Simulation summary

| Formula | Space group | Method | Result |
|---|---|---|---|
| HgCu<sub>2</sub>GeTe<sub>3</sub>Se | Cm | TPSS | calculated band gap 0.00 eV |
| GaIn<sub>3</sub>B<sub>2</sub>As<sub>6</sub> | P3m1 | r2SCAN | energy of formation -0.01 eV per atom |